Crystal	Symmetry	Functional	Bulk resistivity times mean free path along the axis where the product is largest [×10⁻¹⁶ Ω m²]
V5Si3N	P63/mcm	DFT (r2SCAN)	17.0
La3Ni3Zn	Cmcm	DFT (r2SCAN)	28.7
Ba3Ag2Zn	P4/mmm	DFT (r2SCAN)	22.2
Ag3GeSe2S2	C2	DFT (r2SCAN)	28.9